First-principles data

compound; symmetry; system; method; remark; result
GeLiPr(10-10) surface; P-62m; slab thickness = 6.2 Å; DFT-PBEsol; doubtful: the cell may not be fully relaxed; vacuum work function 2.61 eV
CuFePt(1 0 0) surface; Imm2; slab thickness = 5.4 Å; hybrid DFT (HSE06); doubtful: it includes the strain energy of another functional's geometry; E_surf 1.85 J m⁻²
Cl5Cs2FIr(1 0 0) surface; I4mm; slab thickness = 10.7 Å; DFT (r2SCAN); -; E_surf 0.11 J m⁻²
Fe5Hf; F-43m; -; DFT-PBEsol; -; "average DOS within approximately ±0.4 eV of the Fermi level 0.935 states/eV per atom; degree of spin polarisation around EF -24.09 %; maximum local spin moment 2.818 μB"
EuGe2-type barium disilicide; -; tantalum on the barium site, 16.7% Ta-doped; WC; -; average DOS within approximately ±0.4 eV of the Fermi level 0.477 states/eV per atom
NaS2Sc; R-3m; -; SevenNet-l3i5 (machine-learned potential); -; V/N 20.4 A^3/atom
Ga2V3; P4/mbm; -; hybrid DFT (HSE06); -; average DOS within approximately ±0.2 eV of the Fermi level 0.388 states/eV per atom
AlNV2; P63/mmc; -; DFT (r2SCAN); -; average DOS within approximately ±0.2 eV of the Fermi level 0.639 states/eV per atom
FePt4Pd4; I4/mmm; -; MACE-MPA-0 (machine-learned potential); -; V/N 15.2 A^3/atom
Nb2Pd9Sb; P4/mmm; chromium on the niobium site, sublattice concentration 1/4; DFT-PBEsol; -; "average DOS within approximately ±0.4 eV of the Fermi level 0.605 states/eV per atom; degree of spin polarisation around EF 19.64 %; total magnetic moment per cell 3.878 μB; maximum local spin moment 3.397 μB"
CuHf2Bi3; P-4m2; -; HSE03; -; average DOS within approximately ±0.4 eV of the Fermi level 0.458 states/eV per atom
Be2Se5Zn3(11-20) surface; R3m; slab thickness = 3.8 Å; DFT (r2SCAN); -; calculated energy gap 3.42 eV
Al4MnPt3Y2; C222; thallium on the aluminum site (site 2 of 3), sublattice concentration 1/12; r²SCAN+rVV10; doubtful: it includes the strain energy of another functional's geometry; substitution energy 2.05 eV
Bi2Sb4SeTe8; P3m1; -; HSE06+D3(BJ); -; "calculated widest DOS gap near the Fermi level EF 0.467 eV; calculated occupied-unoccupied gap 0.467 eV"
Se4Ta2Te2W; P3m1; neutral tellurium vacancy (site 2 of 2), 36-atom host supercell; r²SCAN+rVV10; -; "average displacement of first-nearest-neighbor atoms away from the defect site -0.249 Å; greatest distance moved by any host atom 0.294 Å"
MgRh4Sb2Y; R-3m; -; MACE-MPA-0 (machine-learned potential); -; "Voigt–Reuss–Hill shear modulus 36.63 GPa; VRH Young's modulus 99.94 GPa; single-crystal elastic constant C11 223.8 GPa; single-crystal elastic constant C12 119.8 GPa; single-crystal elastic constant C13 84.68 GPa; single-crystal elastic constant C33 133.8 GPa"
Mo7Ni; Im-3m; -; DFT (LDA); -; average DOS within approximately ±0.4 eV of the Fermi level 0.904 states/eV per atom
SSeZr; Pmn21; two-dimensional (2D) nanosheet, 1-layer; HSE06+D3; -; ionization potential 6.52 eV
MgNi4Zn; F-43m; silver on the zinc site, sublattice concentration 1/4; DFT (r2SCAN); -; substitution energy 0.44 eV
CaP2Zr(11-20) surface; R3m; slab thickness = 3.8 Å; hybrid DFT (HSE06); -; conduction band minimum below the vacuum level 3.49 eV
ZrVAg; P4/nmm; (101) surface, 11.8 Å film; MS-B86bl; doubtful: it includes the strain energy of another functional's geometry; E_surf 1.72 J m⁻²
BaN6 (barium azide); P21/m; (0 1 0)-oriented surface, slab thickness = 4.3 Å; DFT (LDA); -; conduction band minimum below the vacuum level 2.43 eV
CCr2N3Ti2; R-3m; -; DFT (LDA); -; net spin moment 0.00 μB/atom
RhRu4Sc5(1 1 0) surface; P4/mmm; slab thickness = 4.5 Å; PET-MAD-S 1.6 (machine-learned potential); -; E_surf 2.00 J m⁻²